Crystal; Space group; Method; Result; measured
rhombohedral K₂LiAlF₆; R-3m, No. 166; DFT (r2SCAN); "energy above the hull (EAH) 5 meV per atom; E_coh 4.70 eV atom⁻¹; ρ 3.04 g/cc"; K2LiAlF6 (high-temperature form, P3m1): density = 2.996 g/cm³ (single crystal, directly measured density)
Ni₆AlAs; P4/mmm, No. 123; DFT (r2SCAN); "average Bader charge of Ni -0.32 e; average Bader charge of Al 2.04 e; average Bader charge of As -0.14 e"; -
KZnScCl₆; P-31c, No. 163; r2SCAN+rVV10; "number of 3p electrons per potassium atom in filled states 6.0; DOS-weighted average of E − E_VBM over occupied K 3p states -10.99 eV; number of 3d electrons per zinc atom in filled states 10; DOS-weighted average of E − E_VBM over occupied Zn 3d states -4.63 eV; number of 3d electrons per scandium atom in filled states 1.5; number of 3p electrons per chlorine atom in filled states 5.6"; -
Sc2Ag2In; P4/mbm; DFT (r2SCAN); "average Bader charge of Sc 1.56 e; average Bader charge of Ag -1.32 e; average Bader charge of In -0.48 e"; -